Compound  Symmetry  Case  Method  Remark  Result
2nd TS of Ta-O scission in Ta<sub>2</sub>O<sub>5</sub> wet etching (etchant HF, water solvent, cluster model TaO(OH)<sub>2</sub>-OTaO(OH)<sub>2</sub>)  -  no further explicit waters, etchant at 1 mol/L, a path on which the metal first binds the new group; at this point: Ta-O breaks  B3LYP-D4/C-PCM  -  interatomic distance r(Ta-O) for the bond to the departing group 3.155 Å; magnitude of the imaginary frequency ν‡ 77 cm⁻¹
the transition state of the gas-phase ligand exchange Pt(CH2CHCH2)2 + GeH4 → PtH(CH2CHCH2) + GeH3CH2CHCH2  -  singlet path, step 1 of 2  ωB97X-D3(BJ)  -  length of the Pt–C bond that is cleaved in the reaction 2.13 Å; Mayer bond order for the platinum–carbon bond that undergoes cleavage in the reaction 1.77; length of the Ge–H bond that is cleaved in the reaction 1.60 Å; Mayer bond order for the germanium–hydrogen bond that undergoes cleavage in the reaction 0.76; distance between the Pt and H atoms that become bonded in the reaction 1.85 Å; Mayer bond order of the Pt–H bond formed in the reaction 0.21
α-cristobalite SiO<sub>2</sub>(101) surface with 4.9 single silanol groups per nm²  -  band of the bend of OH bonded to Si (mixed with the motion of the slab's own bonds; 2 modes per cell) at the reacting site after the step O-MoCl4* + BEt3 → O-MoEtCl3* + BEt2Cl (earlier: MoCl5 binds at O-H and loses Cl as HCl), 1.6 nm² cell  r2SCAN+rVV10  not checked against measurements; the product may have lower forms; less sure, as it couples to atoms that were held  per-cell infrared absorption intensity for light polarized normal to the surface 49 km/mol
bare monoclinic HfO2(001)  -  surface Hf atom (bonded to 5 O and H; 0.9 Å below the adsorbate-free surface's top heavy atom; one of 2 alike) beside reacted GeH4 (split into GeH3 (on O) and H (on Hf)), coverage 0.95 per nm²  r2SCAN ΔSCF on r2SCAN+rVV10 geometries  its lab check passed, but had no case like this; the surface is metastable, as it has a lower form; other products may be lower; less sure for a transition metal in a compound  ΔE<sub>B</sub>(Hf 4f7/2) relative to the substrate line -0.01 eV; Hf 4f7/2 CLS in the initial-state approximation, relative to the substrate peak -0.13 eV; Hf 4f7/2 XPS shift due to final-state effects, measured from the substrate's own peak 0.12 eV
glassy TiO<sub>2</sub>  -  reaction Ti-O + CH3OH → Ti-OCH3 + H-O of one molecule with one Ti-O bond, at one 2.08 Å bond picked for a low transition state, with the attacked Ti bonded to 5 O, and the leaving O to 2 Ti at an angle of 143° to the bond, at the transition state  r2SCAN+rVV10  a learned potential made the glass; other bonds change too; the attacked bond doesn't fully break  partial-Hessian imaginary frequency (remaining host atoms fixed) 432 cm⁻¹; Ti–O distance for the scissile bond (attacked to departing atom) 2.38 Å; interatomic distance from the attacked Ti center to the O of the reacting molecule 2.22 Å; distance of the transferred hydrogen atom from the molecule's oxygen atom 1.18 Å; distance between the leaving O and the transferred H 1.22 Å
an N vacancy with added O near the interface of Si3N4 on the polar faces of GaN  -  1.5 Å into the amorphous Si3N4 from interface 1, the Ga face, (0001), of GaN against Si3N4  r²SCAN  one site in one model; a metastable level in HSE06; the same calculation in HSE06 missed its lab check  E(0/-1) − E<sub>V</sub>, with E<sub>V</sub> of GaN 1.43 eV
cubic Nb  Im-3m  freestanding 0.7-nm-thick (110)-oriented thin film, 3 atomic layers, with 6.4 N atoms/nm² adsorbed in an ordered layer on the top face, 300 K, current along [001]  PBEsol on rescaled r2SCAN geometries  not checked against measurements  ballistic electrical conductance per unit width with a rigid -0.2 eV shift of the Fermi level 10.9 G₀/nm; ballistic electrical conductance per unit width with a rigid -0.1 eV shift of the Fermi level 11.0 G₀/nm; ballistic electrical conductance per unit width with a rigid +0.1 eV shift of the Fermi level 10.1 G₀/nm; ballistic electrical conductance per unit width with a rigid +0.2 eV shift of the Fermi level 10.8 G₀/nm
HfZrO4  Pc  W on Hf's site next to interstitial O, polar orthorhombic phase, Hf and Zr in alternate (001) planes, charge -1, spin 1/2, about C1 symmetry, nucleus: O with 1 W at 1.99 Å, 1 Hf at 2.11 Å and 1 Zr at 2.16 Å, part of the defect, 1.99 Å from the atom with the most spin  r2SCAN on HSE06 geometries  in a test radical the isotropic part was over 25% off the all-electron value  isotropic hyperfine interaction with the oxygen-17 nucleus -9.75 MHz; ¹⁷O anisotropic hfi parameter (A∥ − a)/2 -7.82 MHz
reaction Ni(tmeda)Cl* + Al(CH3)3Cl* → Ni(tmeda)(CH3)Cl* + Al(CH3)2Cl* on Ni(111)  -  tmeda: tetramethylethylenediamine  rev-vdW-DF2  this method puts whole depositions too far uphill; a bond is so stretched that an adsorbate may be little more than its pieces; a pose with a barely broken bond is lower  ΔE<sub>r</sub> (each adsorbed species calculated separately) 0.58 eV
hydroxylated rutile SnO<sub>2</sub>(110) with 4.7 terminal OH and 4.7 bridging OH per nm²  -  reaction O-InCl2* + H2O → O-InCl(OH)* + HCl (co-reactant's ligand exchange; following O-H* + InCl3 → O-InCl2* + HCl; the grafted In is bonded to one O and one OH of the surface), 1.29 nm² cell  rev-vdW-DF2//r2SCAN+rVV10  r2SCAN+rVV10 missed its lab check on barriers; other bonds change too; sensitive to the slab's thickness  overall reaction barrier, maximum energy rise from any state to a subsequent state, including product desorption 1.38 eV
hexagonal La<sub>2</sub>O<sub>3</sub>  P-3m1  C<sub>O</sub> defect, net spin 0 μB at charge +6 and 1 μB at charge +5, in a metastable form at charge +6  HSE  one charge is never the lowest (negative U); an unsure charge correction; the host also self-traps holes; such energies were too low in their lab check  vertical transition energy for radiative hole capture, initial charge state +5 0.70 eV; vertical valence-band-to-defect transition energy, initial charge +6 4.45 eV
isolated Ni adatom on Co(0001) under 1.5% biaxial compressive strain  -  -  RPBE  -  nearest-neighbor Co distance at the lowest-energy site 2.31 Å; vertical adatom height in the most favourable adsorption site, referenced to the clean surface's outermost atom 1.81 Å; Bader charge in the most favourable adsorption site -0.02 e; size of the adatom's Hirshfeld spin moment at its lowest-energy binding site 0.93 μB; hcp−fcc hollow-site energy difference -0.107 eV
orthorhombic (Pca2_1) Hf<sub>0.5</sub>Zr<sub>0.5</sub>O<sub>2</sub>(001) ferroelectric capacitor with Ta-terminated TaN(111) electrodes at zero bias  -  8 cation planes thick, ordered alloy, rock-salt TaN strained to fit the film, abrupt single-domain model, polarization counted from cubic fluorite, with 1/2 O added and 1/2 H added for each outermost cation at its top interface, polarized toward the top interface  r2SCAN+rVV10  the same calculation in HSE06 missed its lab check; an electrode reconstructed  electron SBH at the interface on the tail side of the polarization vector 0.99 eV; electron Schottky barrier height with polarization pointing toward the interface 1.32 eV; hole injection barrier at the electrode from which the polarization points away 3.61 eV; E<sub>F</sub> − E<sub>V</sub> at the interface that the polarisation points towards 3.29 eV
amorphous SiBCN with 8% H (modelled as Si28B24N54C8H10)  -  reaction Si-N + CH3OH → Si-OCH3 + H-N of one molecule with one Si-N bond, at one 1.77 Å bond picked for a low transition state, with the attacked Si bonded to 3 N and 1 C, and the leaving N to 1 H, 1 B and 1 Si at angles of 108° and 146° to the bond  PBE0-D3(BJ) on r2SCAN+rVV10 geometries  barely checked against measurements; the glass is a bond-switching model; other bonds change too; this glass's gap and easiest reactions may be those of defects; probably about 0.2 eV too low, to judge by coupled cluster on molecules  transition state energy E<sub>TS</sub> (referenced to the free gas and pristine glass) -0.22 eV; reaction barrier measured from the molecule's most stable state beside the bond 0.10 eV
Langmuir–Hinshelwood step RuCl4* + Al* → RuCl3* + AlCl* on the (0001) surface of Ru precovered with 13.8 Al per nm²  -  1.02 nm² of surface per periodic cell  RPBE//rev-vdW-DF2  the surface itself rearranges; the barrier may be too low, as DFT didn't follow the whole path  reaction barrier referenced to the separately adsorbed reactants 0.95 eV; coverage-induced shift of the transition-state energy from its clean-surface value, both relative to the gas phase 0.45 eV
transition state of the gas-phase protolysis Pt(MeCp)(CH3)3 + HBr → Pt(MeCp)(CH3)2Br + CH4  -  singlet path, step 2 of 2  ωB97X-D3(BJ)  -  length of the Pt–C bond that is cleaved in the reaction 2.60 Å; Mayer bond order for the platinum–carbon bond that undergoes cleavage in the reaction 0.32; length of the H–Br bond that is cleaved in the reaction 2.50 Å; Mayer bond order for the hydrogen–bromine bond that undergoes cleavage in the reaction 0.10; distance between the Pt and Br atoms that become bonded in the reaction 3.40 Å; Mayer bond order of the Pt–Br bond formed in the reaction 0.26
scission of a ring bond in cyclo[CCHCHCHCH]*, yielding CHCHCHCHC*, on Pt(111)  -  -  RPBE//rev-vdW-DF2  not checked against measurements  ΔE<sub>r</sub> (each adsorbed species calculated separately) -0.45 eV
amorphous InGaZnO4 (cooled at 3 K/ps)  -  O atom (bonded to 2 In, 1 Ga and 1 Zn; 2.99 Å from the defect) at an O vacancy (charge +2; the missing O was bonded to 2 In and 1 Ga; nearest metals In at 2.0 Å, Ga at 2.1 Å, Ga at 2.5 Å, In at 2.7 Å and Ga at 3.3 Å)  r²SCAN  such values missed their lab check; a learned potential made the glass  ¹⁷O QCC (C_Q) -2.25 MHz; η<sub>Q</sub> 0.84
monoclinic (P21/c) ZrO2 with La on 6.25% of the cation sites and compensating vacancies on 1.56% of the O sites  -  clamped to the polar phase's (001) plane at -3% biaxial strain, in its own lowest orientation, one quasi-random Zr30La2O63 cell  r2SCAN+rVV10  -  in-plane film stress, averaged over the two in-plane directions (tensile > 0) -12.8 GPa
dissociation of adsorbed HCOOH to adsorbed HCO and OH on the Ir(111) surface with CH<sub>2</sub>CHCH<sub>2</sub> preadsorbed at a coverage of 2.9 nm⁻²  -  1.03 nm² cell  harmonic transition-state theory on rev-vdW-DF2  this method missed its lab check on clean surfaces' barriers; any barrier to entering the layer is left out  log10 of the reactive sticking probability at 300 °C, assuming no blocking by the layer -2.2
Ir at the Cu/β-Si<sub>3</sub>N<sub>4</sub> coincidence phase boundary, (111) plane of Cu against (0001) plane of β-Si<sub>3</sub>N<sub>4</sub>  -  most stable site, one solute atom per 0.50 nm², matched at 9:1 surface cells, rotated by 0°, Si3N4 strained by -0.3% and -0.3%  r²SCAN  an idealized interface, with no sites tried inside the Si3N4  shortest Ir-N distance from the solute 2.09 Å; shortest Ir-Si distance from the solute 2.36 Å; shortest Ir-Cu distance from the solute 2.48 Å; Bader partial charge of the Ir impurity atom -0.73 e; m<sub>Hirshfeld</sub> of the Ir solute 0.00 μB; V<sub>Vor</sub>(Ir solute) 12.6 Å3
hydroxylated α-Al2O3(0001), with 15.3 bridging OH per nm²  -  reaction O-H* + AlHMe2 → O-AlMe2* + H2 (first ligand exchange), 1.37 nm² cell  transition-state theory on HSE06-D3(BJ)//r2SCAN+rVV10  r2SCAN+rVV10 missed its lab check on barriers; a higher saddle may lie on the way; other bonds change too  decadic logarithm of the unimolecular rate constant (s⁻¹) for reaction of the adsorbed complex at 100 °C 7.6; decadic logarithm of the unimolecular rate constant (s⁻¹) for reaction of the adsorbed complex at 200 °C 8.7; decadic logarithm of the unimolecular rate constant (s⁻¹) for reaction of the adsorbed complex at 300 °C 9.4; decadic logarithm of the unimolecular rate constant (s⁻¹) for reaction of the adsorbed complex at 400 °C 9.8
Hf<sub>0.5</sub>Zr<sub>0.5</sub>O<sub>2</sub>:Sc (Pca2₁, 12.5% cation-site substitution, 3.12% of O sites vacant for charge balance)  -  clamped to the polar phase's (111) plane at -2% biaxial strain, in its own lowest orientation, one quasi-random Hf14Zr14Sc4O62 cell  HSE06 on r2SCAN+rVV10 geometries  not checked against measurements; the polar phase is strongly distorted; the best-oriented polar phase is strongly distorted  ΔE<sub>HOMO</sub> relative to the polar Pca2_1 film, aligned at the anions 0.00 eV; ΔE<sub>CBM</sub> vs polar Pca21 film (anion alignment) -0.01 eV
V_O defect in the interface region of a-HfO<sub>2</sub> on a-SiO<sub>2</sub>  -  2.0 Å into the amorphous HfO2 from interface 1  HISS  one site in one model; the defect moves or rebonds away from this site; a lower structure may be missing; the same calculation in HSE06 missed its lab check  E<sub>t</sub> − E<sub>v</sub> (+2/0), a-HfO<sub>2</sub> 4.68 eV